crystal & functional & d(W-N), centre to ligand [Å] & d(W-C), centre to ligand [Å] & intrinsic atomic orbital partial charge on the central tungsten [e] & Q_Bader of the central W [e] \\
\hline
gaseous W(NtBu)2Et2 & PBE0-D3(BJ) & 1.746 & 2.124 & 1.40 & 2.32 \\